## appearance of F⁺ from gaseous WO$_{2}$F under electron impact (co-products: WO$_{2}$ + 2 e⁻)
ωB97M-V//ωB97X-D3(BJ) results
remark: not checked against measurements; spin-contaminated
thermochemical threshold at 0 K: 23.68 eV

## an O vacancy near the interface of amorphous HfO2 on amorphous SiO2, 0.8 Å into the amorphous SiO2 from interface 1, total charge 0, reaction: the O vacancy + H2 → 2 H on its cations
HISS + transition-state theory with a kT/h prefactor results
remark: one path at one site in one model; the bonds that change differ from those named; may include a change elsewhere in the stack; not checked against measurements
base-10 logarithm of the zero-point-corrected forward rate in s⁻¹ at 125 °C: -23.9
base-10 logarithm of the zero-point-corrected forward rate in s⁻¹ at 400 °C: -8.7
log10 of the reverse-reaction rate per second with zero-point vibrational energy correction, 125 °C: -10.8
log10 of the reverse-reaction rate per second with zero-point vibrational energy correction, 400 °C: -0.9

## HfO2 [Pca21], interstitial B
r²SCAN with HSE06 band edges results
remark: a lower state may be missing
zero-phonon transition energy for hole capture by the q = +1 defect: 3.79 eV
reorganisation energy λ for hole capture by a centre of charge +1: 1.51 eV
mean phonon energy ħω for hole capture at q = +1: 85 meV
classical barrier ΔE$_{b}$ for non-radiative hole capture in the +1 charge state: 0.87 eV
emission FWHM at 300 K for hole capture in charge state +1: 0.88 eV

## substrate-free SnO$_{2}$ film (tetragonal rutile, P42/mnm) with (100) orientation and 5 layers of cations, pristine surface
r²SCAN+rVV10 results
remark: this method missed its lab check
surface relaxation of the metal-layer spacing d_1,2 compared with the bulk crystal (first layer outermost, mean of both surfaces): 1.1 %
surface relaxation of the metal-layer spacing d_2,3 compared with the bulk crystal (first layer outermost, mean of both surfaces): 0.1 %

## decomposition of adsorbed CH$_{2}$C to adsorbed CH$_{2}$ and adsorbed atomic carbon over the Ni-terminated (100) surface of δ-Ni$_{2}$Si (lattice constants b < a < c)
harmonic transition-state theory on rev-vdW-DF2 results
remark: this method missed its lab check on barriers
log10 of the forward rate constant in s⁻¹ at 200 °C: -4.1
log10 of the forward rate constant in s⁻¹ at 300 °C: -1.2
log10 of the forward rate constant in s⁻¹ at 400 °C: 0.9
log10 of the site-normalized backward rate constant in s⁻¹ at unit coverages, 300 °C: 8.6

## Ir(Me-amd)(CO)2 adsorbed on Ir(111), Me-amd: N,N'-dimethylacetamidinate
rev-vdW-DF2 results
remark: this method missed its lab check on binding energies
adsorption free energy in the harmonic approximation at 200 °C and 10 Pa: -1.91 eV
adsorption free energy in the harmonic approximation at 300 °C and 10 Pa: -1.60 eV
adsorption free energy in the harmonic approximation at 400 °C and 10 Pa: -1.30 eV

## methylated amorphous SiO$_{2}$ as a model for SiOCH, with 2.8 Si–CH$_{3}$ nm⁻² and 1.4 OH nm⁻², reaction O-H* + SiMe(NMe2)3 → O-SiMe(NMe2)2* + HNMe2 (SiMe(NMe2)3 = tris(dimethylamino)(methyl)silane), 1.45 nm² supercell
rev-vdW-DF2//r²SCAN+rVV10 results
remark: r2SCAN+rVV10 missed its lab check on barriers; one patch of a glass that a learned potential made; the slab may have a lower form
activation energy E$_{a}$ referenced to the adsorbed state: 0.57 eV
energy of the transition state with respect to the separated reactants: -0.27 eV

## cluster of 2 Sn atoms on Cu(100), most stable structure located, not reacted with the substrate
DFT-PBEsol results
remark: the same calculation in r2SCAN+rVV10 missed its lab check; the program warned about an electronic state
average binding energy per atom of the supported cluster, free-atom reference (positive = bound): 4.20 eV

## [Te(C$_{3}$H$_{2}$O$_{4}$)(OH)$_{5}$]- (solvent: water), octahedral, singlet, ligand bound by 1 carboxyl O; ligand, in any protonation state: malonate
B3LYP-D4/C-PCM with 12 explicit outer waters results
mean coordination bond length ⟨Te–O(carboxyl)⟩: 2.074 Å
mean tellurium–oxygen distance for coordinated OH⁻: 1.953 Å
no. of H-bonds donated to outer H₂O: 3
number of H-bonds accepted from outer-shell waters: 7

## reaction Ni(tmeda)Cl2(g) + 6 SiH3Cl(g) → NiSi2(s) + tmeda(g) + 4 SiCl2(g) + 9 H2(g), tmeda: tetramethylethylenediamine
ωB97M-V with measured sublimation enthalpies and rev-vdW-DF2's formation energy of the solid results
remark: this method missed its lab check
ΔH$_{r}$ at 298 K: 3.80 eV

## [Cd(C$_{2}$H$_{7}$NO)(H$_{2}$O)$_{4}$]²⁺ in aqueous solution, octahedral, singlet, ligand bound by 1 alcohol OH and 1 amine N, protonated at coordinated alcohol O; ligand, in any protonation state: ethanolamine
ωB97M-V/SMD//B3LYP-D4 with no outer waters results
intrinsic atomic orbital partial charge on cadmium: 1.57 e
intrinsic atomic orbital charge on the ethanolamine ligand: 0.18 e
average H2O ligand charge (IAO): 0.06 e
most positive IAO partial charge among the hydrogen atoms: 0.434 e

## TiN [Fm$\bar{3}$m], S$_{\mathrm{i}}$ center, kick-out configuration with S on the N site, in equilibrium with 1 bar H$_{2}$S and 1 bar H$_{2}$, provided no compound precipitates
DFT (r2SCAN) results
remark: not checked against measurements; the small cell strains the interstitial, raising its energy
log₁₀ solubility of S (S/host atomic ratio) at 100 °C: -103.9
log₁₀ solubility of S (S/host atomic ratio) at 400 °C: -58.6
log₁₀ solubility of S (S/host atomic ratio) at 800 °C: -37.4

## O-doped (11$\bar{2}$3)[1$\bar{1}$00] symmetric tilt grain boundary in hcp Ru, solute in interstitial positions, 3.63 per nm² of boundary area
LAK + Landauer transport results
remark: the same calculation in r2SCAN missed its lab check on pure metals' clean boundaries; may not be converged
excess specific resistance relative to the clean boundary: 0.037 fΩ m²
RA product: 0.694 fΩ m²
⟨R⟩, average electron reflection probability: 54.8 %
Landauer conductance per unit area: 0.7898 ×10¹⁵ S/m²

## Ga vacancy with added 3 H near the interface of amorphous HfO$_{2}$ on amorphous InGa$_{3}$Zn$_{2}$O$_{8}$, 3.0 Å into the a-InGa$_{3}$Zn$_{2}$O$_{8}$ from interface 1
DFT (r2SCAN) results
remark: one site in one model; includes a wider rearrangement of the stack; not checked against measurements
E$_{bind}$(3 H) referenced to free atoms, positive for binding, q = 0 for both initial and final states: 12.44 eV
total binding energy with respect to 3 isolated H atoms (positive = stable), Fermi level at the middle of the a-InGa$_{3}$Zn$_{2}$O$_{8}$ band gap: 12.44 eV
binding energy of 3 H relative to free atoms (positive = bound), with the Fermi level at the conduction band minimum of amorphous InGa$_{3}$Zn$_{2}$O$_{8}$: 11.17 eV

## an isolated pair of neutral H and Cs atoms, lowest electronic state found, classical scattering by the repulsive part of the potential, by centre-of-mass energy
scalar-relativistic MP2 results
remark: not checked against measurements
momentum-transfer cross section at 100 eV: 1.40 Å²
momentum-transfer cross section at 300 eV: 0.620 Å²

## TiB$_{2}$ [P6/mmm], Ni diffusing interstitially
optB86b-vdW on r²SCAN geometries results
remark: not checked against measurements
activation energy for migration within the (001) plane: 0.33 eV
upper bound on the migration barrier for three-dimensional diffusion: 1.44 eV